First-principles data

When a neutral F interstitial in CdGa2Se2Te2 in P1 (35-atom cell, from the pure elements) is calculated with PBEsol, the ΔEf is -1.6 eV.